Calculated properties

Within r²SCAN, hexagonal Pr3TiSb5 [P63/mcm, No. 193] is found to have a shear modulus of 32 GPa and a Young's modulus of 83 GPa.
Within G0W0@r2SCAN, Sc3Ni2 [R-3] is found to have a lifetime of electrons at 2 eV by G0W0 of 3.02 fs, an inelastic mean free path of electrons at 2 eV by G0W0 of 0.5 nm, an inelastic mean free path of electrons at 5 eV by G0W0 of 0.2 nm, a lifetime of holes at 2 eV by G0W0 of 6.0 fs and an inelastic mean free path of holes at 2 eV by G0W0 of 0.3 nm.